DFT results

InRu2Y3 (space group No. 123), (1 0 1) surface plane, t_film = 9.8 Å by r2SCAN → calculated bandgap 0.00 eV